First-principles data

ωB97X-D3(BJ) run on gaseous RuO2(OH)⁺, singlet, cation of: hydroxodioxoruthenium finished: shortest Ru-O distance (center to ligand) = 1.622 Å, longest Ru-O distance (center to ligand) = 1.768 Å, smallest O-Ru-O angle = 116 degrees, largest O-Ru-O angle = 117 degrees
ωB97X-D3(BJ) run on gaseous Ru(acac)(CO)⁻, triplet, anion of: (acetylacetonato)(carbonyl)ruthenium (remark: a ground state's spin is unsure) finished: shortest Ru-O distance (center to ligand) = 2.161 Å, longest Ru-O distance (center to ligand) = 2.285 Å, Ru-C distance (center to ligand) = 1.796 Å, smallest C-Ru-O angle = 105 degrees, largest C-Ru-O angle = 172 degrees, O-Ru-O angle = 83 degrees
PBE0-D3(BJ) run on gaseous Ru(acac)2(cod), acac: acetylacetonato, cod: 1,5-cyclooctadiene finished: shortest Ru-O distance (centre to ligand) = 2.059 Å, longest Ru-O distance (centre to ligand) = 2.071 Å, shortest Ru-C distance (centre to ligand) = 2.165 Å, longest Ru-C distance (centre to ligand) = 2.169 Å, intrinsic atomic orbital charge on the central Ru = 1.03 e, Bader charge on the central Ru = 1.27 e
ωB97X-D3(BJ) run on gaseous Ru(acac)2(CO)2, name: bis(acetylacetonato)dicarbonylruthenium finished: shortest Ru-O distance (center to ligand) = 2.049 Å, longest Ru-O distance (center to ligand) = 2.061 Å, Ru-C distance (center to ligand) = 1.879 Å, C-Ru-C angle = 92 degrees, smallest C-Ru-O angle = 91 degrees, largest C-Ru-O angle = 175 degrees